First-principles data

When LiPd2ScTe2 [#115] is calculated with r2SCAN+rVV10, the density is 6.89 g/cm³, the energy above competing phases is 20 meV/atom and the cohesive energy is 4.27 eV/atom. When Na6Sr4CaCdIn6O18 [C2] is calculated with r²SCAN, the density is 5.57 g/cm³ and the cohesive energy is 4.42 eV/atom. We ran r2SCAN+rVV10 on KSr2Mg2S2F5 [#139] and found that its density is 3.62 g/cm³, its energy above competing phases is 48 meV/atom and its cohesive energy is 4.85 eV/atom. When Sr3BSbN2 [#221] is calculated with r2SCAN+rVV10, the density is 4.45 g/cm³, the energy above competing phases is -12 meV/atom and the cohesive energy is 4.81 eV/atom. We ran r²SCAN on TiV4HgCd2 [#129] and found that its density is 8.15 g/cm³, its energy above competing phases is 46 meV/atom, its cohesive energy is 3.23 eV/atom and its states at Fermi level is 1.02 per eV per atom. We ran r²SCAN on KNb2O5 [#63] and found that its density is 4.51 g/cm³, its energy above competing phases is 95 meV/atom, its cohesive energy is 6.18 eV/atom and its states at Fermi level is 0.18 per eV per atom. When Rh4Zr3Te4 [#121] is calculated with r²SCAN, the density is 8.02 g/cm³, the energy above competing phases is -92 meV/atom and the cohesive energy is 5.32 eV/atom. When β-copper iodide [#164] is calculated with r²SCAN, the density is 5.71 g/cm³, the energy above competing phases is 14 meV/atom and the cohesive energy is 2.78 eV/atom. Experiment gives CuI (F-43m) a cohesive energy of 2.65 eV per atom. Experiment gives CuI (marshite, cubic, F-43m) a density of 5.68 g/cm³ (specific gravity). When Hf16Ni31AgAl16 [I-43m] is calculated with r²SCAN, the density is 9.73 g/cm³, the energy above competing phases is 31 meV/atom, the cohesive energy is 5.40 eV/atom and the states at Fermi level is 0.69 per eV per atom. When Pd2GaGe [#4] is calculated with r²SCAN, the density is 9.74 g/cm³, the energy above competing phases is 69 meV/atom, the cohesive energy is 4.20 eV/atom and the states at Fermi level is 0.31 per eV per atom. When TaNi5Te2 [#139] is calculated with r2SCAN+D4, the density is 9.21 g/cm³, the energy above competing phases is 11 meV/atom and the states at Fermi level is 0.52 per eV per atom. When CsLa4Ni9ZnGe10 [Cc] is calculated with r²SCAN, the density is 7.12 g/cm³, the energy above competing phases is 28 meV/atom, the cohesive energy is 4.53 eV/atom and the states at Fermi level is 0.41 per eV per atom. When CsLiO [#129] is calculated with rev-vdW-DF2, the density is 4.81 g/cm³ and the energy above competing phases is 24 meV/atom. We ran r2SCAN+rVV10 on (S12)(CO2) [R-3m] and found that its density is 1.92 g/cm³, its energy above competing phases is 24 meV/atom and its cohesive energy is 3.61 eV/atom. We ran r²SCAN on KBa3MgTa3N8 [P21/c] and found that its density is 6.42 g/cm³ and its cohesive energy is 5.67 eV/atom. When Na2PdBr2Cl2 [Cmce] is calculated with r2SCAN+rVV10, the density is 3.68 g/cm³, the energy above competing phases is 49 meV/atom and the cohesive energy is 3.11 eV/atom. When IrBi2 [P21/c] is calculated with r²SCAN, the density is 13.48 g/cm³, the energy above competing phases is -2 meV/atom, the cohesive energy is 3.95 eV/atom and the states at Fermi level is 0.08 per eV per atom. We ran optB86b-vdW on NaLi8Sb3 [P-3m1] and found that its density is 3.39 g/cm³ and its energy above competing phases is 3 meV/atom. We ran r²SCAN on BaLaCuO2(BO3) [#100] and found that its density is 6.12 g/cm³, its energy above competing phases is -16 meV/atom and its cohesive energy is 6.09 eV/atom. We ran r²SCAN on Cu2NiAl [#216] and found that its density is 7.58 g/cm³, its energy above competing phases is 69 meV/atom, its cohesive energy is 4.28 eV/atom and its states at Fermi level is 0.38 per eV per atom. We ran r2SCAN+rVV10 on BeAl2SnAs4 [#82] and found that its density is 4.46 g/cm³, its energy above competing phases is 7 meV/atom and its cohesive energy is 3.81 eV/atom. We ran r²SCAN on Mg2Zr2C [#164] and found that its density is 4.05 g/cm³, its energy above competing phases is -1 meV/atom, its cohesive energy is 4.93 eV/atom and its states at Fermi level is 0.51 per eV per atom. When CoHPO3·H2O [#40] is calculated with r2SCAN+U+rVV10, the density is 3.00 g/cm³ and the energy above competing phases is 31 meV/atom. We ran r2SCAN+U on CaMnP4O12 [#15] and found that its density is 2.83 g/cm³ and its energy above competing phases is 1 meV/atom.